Compound  Symmetry  System  Functional  Remark  Result
adsorbed CHCCH on ε-TaN(10-11) (N termination)  -  -  rev-vdW-DF2  -  d_min(C–Ta), adsorbate C to surface Ta 2.20 Å; d_min(C–N), adsorbate C to surface N 1.47 Å; adsorbate C–H bond length 1.10 Å; max. C-C bond length (adsorbate) 1.46 Å
the reaction MoBr* → Mo* + Br* on Si-terminated tetragonal MoSi2(112) precovered with 12.1 O per nm²  -  1.24 nm² cell  harmonic transition-state theory on r²SCAN+rVV10//rev-vdW-DF2  the same calculation in rev-vdW-DF2 missed its lab check on clean surfaces' barriers; the surface itself rearranges; the layer rearranges into a higher form than its reference, and a lower one may exist; the layer has a lower arrangement that the search missed; may include a further rebuilding of the surface  log10 of the forward rate constant in s⁻¹ at 200 °C 9.3; log10 of the forward rate constant in s⁻¹ at 300 °C 9.8; log10 of the forward rate constant in s⁻¹ at 400 °C 10.2
InGaZnO4 (amorphous, low density, 5.53 g/cm³)  -  O atom (bonded to 2 Ga and 1 Zn at 1.82 to 1.91 Å), defect-free, melt-quenched sample 2  r²SCAN with semicore states  such values missed their lab check; a learned potential made the glass  ¹⁷O QCC (C_Q) 4.94 MHz
2H-MoSe2  P6_3/mmc  O interstitial (O(i)), growth conditions chosen to minimise the dopant's formation energy, O chemical potential -2.11 eV referenced to the element  r²SCAN+rVV10 with HSE06 band edges  a lower state may be missing; the defect may not keep this charge in a larger cell; not checked against measurements  formation energy at the VBM for charge state +1 3.04 eV; formation energy at the VBM for charge state -2 5.36 eV
bond-breaking step that turns adsorbed CH3CHCHC(CH3)O into adsorbed CH3CCHC(CH3)O plus hydrogen adatom on Al/Sc-terminated Al3Sc(111)  -  -  r²SCAN+rVV10//rev-vdW-DF2  the same calculation in rev-vdW-DF2 missed its lab check  activation energy (E_a) relative to the adsorbed reactant state 0.93 eV; transition-state level on the energy profile, with the gas-phase reactant as zero -1.46 eV
adsorption system BH2OC(CH3)(CHC(CH3)(O)) on cobalt (0001)  -  -  rev-vdW-DF2  -  longest oxygen-carbon bond length in the adsorbate 1.45 Å; max. C-C bond length (adsorbate) 1.51 Å
YAu2Si2  I4/mmm  -  HSE  not checked against measurements  ballistic conductance per unit area across the (001) plane 0.410 ×10¹⁵ S/m²; ballistic conductance per unit area across the (100) plane 0.406 ×10¹⁵ S/m²; ballistic conductance per unit area across the (110) plane 0.396 ×10¹⁵ S/m²; ballistic conductance per unit area across the (101) plane 0.416 ×10¹⁵ S/m²; ballistic conductance per unit area across the (111) plane 0.404 ×10¹⁵ S/m²; ⟨G/A⟩ in the ballistic limit, averaged over all plane normals 0.416 ×10¹⁵ S/m²
oxygen vacancy (V_O) close to the interface between amorphous Al2O3 and amorphous SiO2  -  3-coordinated site (all Al) in amorphous Al2O3, 4.1 Å away from interface 2  HSE  one site in one model; a metastable level; includes a wider rearrangement of the stack; the carrier is trapped on other atoms nearby; this method missed its lab check  defect level (+1/0) above E_V of a-Al2O3 4.06 eV; CTL (+1/0) depth below the a-Al2O3 CBM 1.37 eV; defect level (+1/0) above E_V of a-SiO2 4.55 eV; CTL (+1/0) depth below the a-SiO2 CBM 2.92 eV
the reaction SiF3N(CH3)2* → N(CH3)2* + SiF3* on Co/Si-terminated CoSi(100)  -  -  rev-vdW-DF2  the saddle is mainly another motion than the bond's breaking  TS N···Si distance (bond cleavage) 1.90 Å; magnitude of the TS imaginary frequency with the slab atoms held fixed 49 cm⁻¹; net adsorbate charge at the transition state from Bader analysis -0.42 e; ZPE difference between transition state and initial state -0.05 eV
aqueous conversion of [Fe(CH3S)(H2O)5]²⁺ (octahedral, sextet, ligand bound by 1 thiol S) to [Fe(CH3S)(H2O)6]²⁺ (pentagonal bipyramidal, sextet, ligand bound by 1 thiol S)  -  balanced by liquid water; ligand, in any protonation state: methanethiolate  ωB97M-V/SMD//B3LYP-D4 with no outer waters  not checked against measurements; a ligand is largely a radical, so the oxidation state is only formal  standard-state Gibbs free energy change (25 °C) 38.7 kJ mol⁻¹
Si4O5N2 on (001) silicon  -  Si atom (bonded to 3 O at 1.64 to 1.68 Å and 1 Si at 2.56 Å; 1.3 Å from the defect's centre; 3.8 Å into the amorphous Si4O5N2 from the interface) at an O vacancy (charge 0; 2.7 Å into the amorphous Si4O5N2 from the interface) in a stack  PBEsol ΔSCF on HSE06 geometries  atoms' shifts narrowly missed their lab check; one small model of the interface; the frozen core made Si's shifts 12% too large in test molecules  Si 2p BE shift vs. the same atom without the defect -0.72 eV; initial-state term of ΔE_B(Si 2p) relative to the same atom in the defect-free model -0.05 eV; Si 2p chemical shift due to final-state effects, relative to the same atom in the defect-free system -0.67 eV
Y adatom on Al/Y-terminated C15 Al2Y(111)  -  bulk-truncated surface, most stable termination  GGA-PBEsol  not checked against measurements; this ideal face wouldn't be stable in equilibrium  effective formation energy for the stoichiometric composition of the bulk at 300 °C, relative to that bulk 1.64 eV
loss of H⁺ from gas-phase RuHF3⁺ leaving neutral RuF3  -  -  ωB97M-V//ωB97X-D3(BJ)  not checked against measurements  dissociation energy D_0 5.13 eV
the reaction B2* → 2 B* on Mo(110)  -  -  rev-vdW-DF2  not checked against measurements  reaction energy relative to isolated adsorbed species, without coadsorbate interactions 0.30 eV
a-In–Ga–Zn–O with cation ratio In:Ga:Zn = 2:1:3  -  Zn atom (bonded to 3 O and 1 H; to 4 O without the defect; 1.74 Å from the defect) at an O vacancy holding two H (charge 0; as two H on metals; the missing O was bonded to 1 In, 1 Ga and 2 Zn; nearest metals Ga at 1.9 Å, Zn at 2.1 Å, Zn at 2.1 Å, In at 2.4 Å and Zn at 3.3 Å)  r²SCAN  not checked against measurements; a learned potential made the glass; with the core hole its sign may differ  initial-state Zn 1s binding energy relative to the average for zinc in the defect-free film 0.33 eV; change in the atom's initial-state Zn 1s binding energy on introducing the defect 0.35 eV
clean (010)-oriented NiSi surface (Pnma convention, b shorter than a and c)  -  C atom (in C4F5; bonded to 2 F and C, and to Si of the surface) of reacted hexafluorobutadiene (split into C4F5 (on Ni and Si) and F (on Si)), areal coverage of 0.89 per square nanometer  r²SCAN on r²SCAN+rVV10 geometries  the thin slab distorts; the surface is metastable, as it has a lower form; other products may be lower  atoms-in-molecules (AIM) charge on C in the ground state 0.55 e; atoms-in-molecules (AIM) charge on C with the core vacancy present and its charge counted 0.00 e; gain in QTAIM electron population of the adsorbate due to the core hole (exaggerates the charge transfer) 0.61